Crystal	Symmetry	Case	Functional	Remark	Result
(11-20) Cu3P2Y surface	P-3m1, no. 164	7.9 Å thick layer	r2SCAN+rVV10	-	D(E) averaged from about 0.2 eV below to about 0.2 eV above EF 0.102 states/eV per atom
NNi2Si2Sr	I4/mmm, no. 139	-	vdW-DF-cx	-	D(E) averaged from about 0.2 eV below to about 0.2 eV above EF 0.330 states/eV per atom
(101) Br2Cl4Rb2V surface	I4/mmm, no. 139	11.5 Å thick layer	DFT (PBEsol)	-	D(E) averaged from about 0.2 eV below to about 0.2 eV above EF 0.768 states/eV per atom; degree of spin polarisation around EF 100 %; maximum site-projected spin moment 0.973 Bohr magnetons
Zr4NiS8	C2/m	(100) surface, 8.4 Å film	DFT (PBEsol)	-	D(E) averaged from about 0.2 eV below to about 0.2 eV above EF 0.396 states/eV per atom
(100) AgCu2Mg surface	I-4m2, no. 119	7.7 Å thick layer	HSE06 hybrid DFT	doubtful	D(E) averaged from about 0.2 eV below to about 0.2 eV above EF 0.267 states/eV per atom
(10-10) Al3Au2CuHf3 surface	P-62m, no. 189	11.6 Å thick layer	DFT (PBEsol)	-	D(E) averaged from about 0.2 eV below to about 0.2 eV above EF 0.649 states/eV per atom
(100) BaCoSi surface	P4/nmm, no. 129	3.9 Å thick layer	r2SCAN meta-GGA	-	D(E) averaged from about 0.2 eV below to about 0.2 eV above EF 0.476 states/eV per atom; degree of spin polarisation around EF 25.04 %; maximum site-projected spin moment 0.040 Bohr magnetons
NiAgCu2	I4/mmm	(100) surface, 9.3 Å film	DFT (PBEsol)	-	D(E) averaged from about 0.2 eV below to about 0.2 eV above EF 0.576 states/eV per atom
(100) B2Mo2Ta surface	P4/mbm, no. 127	12.1 Å thick layer	DFT (PBEsol)	-	D(E) averaged from about 0.2 eV below to about 0.2 eV above EF 0.489 states/eV per atom
(100) AgInSrZn2 surface	Imm2, no. 44	6.5 Å thick layer	r2SCAN meta-GGA	-	D(E) averaged from about 0.2 eV below to about 0.2 eV above EF 0.475 states/eV per atom
(101) AgSr2 surface	I4/mcm, no. 140	13.2 Å thick layer	HSE06 hybrid DFT	-	D(E) averaged from about 0.2 eV below to about 0.2 eV above EF 0.688 states/eV per atom
(110) Ag4HfMg5 surface	P4/mmm, no. 123	8.9 Å thick layer	DFT (PBEsol)	-	D(E) averaged from about 0.2 eV below to about 0.2 eV above EF 0.554 states/eV per atom
(100) CuGaNSr surface	P4/nmm, no. 129	11.2 Å thick layer	r2SCAN meta-GGA	-	D(E) averaged from about 0.2 eV below to about 0.2 eV above EF 0.240 states/eV per atom
Ru5Si4Ti	P4/mmm, no. 123	-	SOGGA	-	D(E) averaged from about 0.2 eV below to about 0.2 eV above EF 0.230 states/eV per atom
Nb2Co3Sn	-	(10-10) film, about 9 Å thick (on the ordered crystal's own axes), with Rh for the outermost Co	DFT (PBEsol)	-	D(E) averaged from about 0.2 eV below to about 0.2 eV above EF 1.321 states/eV per atom
SbSe2	P-3m1	sheet, 5 layers	DFT-LDA	-	D(E) averaged from about 0.2 eV below to about 0.2 eV above EF 0.569 states/eV per atom
CaF2-type NiSi2	-	-	r2SCAN+rVV10	-	D(E) averaged from about 0.2 eV below to about 0.2 eV above EF 0.272 states/eV per atom; average electron speed at the Fermi level 6.595 10⁵ m/s
BiNiTe	P3m1, no. 156	-	DFT-LDA	-	D(E) averaged from about 0.2 eV below to about 0.2 eV above EF 0.424 states/eV per atom; average electron speed at the Fermi level 7.177 10⁵ m/s
(100) CHf2N surface	P4/nmm, no. 129	6.4 Å thick layer	r2SCAN meta-GGA	-	D(E) averaged from about 0.2 eV below to about 0.2 eV above EF 0.491 states/eV per atom
(100) InIr2Zr surface	I4/mmm, no. 139	8.6 Å thick layer	r2SCAN meta-GGA	-	D(E) averaged from about 0.2 eV below to about 0.2 eV above EF 0.450 states/eV per atom
(100) GePt2SrZn surface	I-4m2, no. 119	8.7 Å thick layer	HISS	doubtful	D(E) averaged from about 0.2 eV below to about 0.2 eV above EF 0.330 states/eV per atom
Co2Ni2Pt	-	(001) film, ~8 Å thick ({110} of the parent tetragonal lattice), outermost Co replaced by Mn	HSE06 hybrid DFT	-	D(E) averaged from about 0.2 eV below to about 0.2 eV above EF 0.167 states/eV per atom; degree of spin polarisation around EF 30.71 %; maximum site-projected spin moment 4.346 Bohr magnetons
Mg2Ir3Zn6	-	(100) film, about 9 Å thick (on the ordered crystal's own axes), with Ca for the outermost Mg	DFT (PBEsol)	-	D(E) averaged from about 0.2 eV below to about 0.2 eV above EF 0.539 states/eV per atom
BaScAu	P4/nmm	(100) surface, 7.2 Å film	r2SCAN meta-GGA	-	D(E) averaged from about 0.2 eV below to about 0.2 eV above EF 1.562 states/eV per atom
PtTe2	P6_3mc, no. 186	-	HSE06+D3(BJ)	-	D(E) averaged from about 0.2 eV below to about 0.2 eV above EF 0.232 states/eV per atom
(110) PPd8Si2 surface	C2/m, no. 12	7.7 Å thick layer	r2SCAN meta-GGA	-	D(E) averaged from about 0.2 eV below to about 0.2 eV above EF 0.374 states/eV per atom
(11-20) AlCu4Ni2 surface	R3m, no. 160	6.4 Å thick layer	r2SCAN meta-GGA	doubtful	D(E) averaged from about 0.2 eV below to about 0.2 eV above EF 0.565 states/eV per atom; maximum site-projected spin moment 0.833 Bohr magnetons
(100) Ba3Ge2In2 surface	Immm, no. 71	11.2 Å thick layer	r2SCAN+SOC	-	D(E) averaged from about 0.2 eV below to about 0.2 eV above EF 0.963 states/eV per atom
NiAu5In4	C2/m	-	HSE06 hybrid DFT	-	D(E) averaged from about 0.2 eV below to about 0.2 eV above EF 0.354 states/eV per atom
(11-20) Pt2RhRu3 surface	P3m1, no. 156	6.8 Å thick layer	HSE03	-	D(E) averaged from about 0.2 eV below to about 0.2 eV above EF 0.965 states/eV per atom
(110) B2IrNi3 surface	C2/m, no. 12	10.1 Å thick layer	HSE06 hybrid DFT	-	D(E) averaged from about 0.2 eV below to about 0.2 eV above EF 0.356 states/eV per atom
KP2Rh2	I4/mmm, no. 139	-	MS-B86bl	-	D(E) averaged from about 0.2 eV below to about 0.2 eV above EF 0.278 states/eV per atom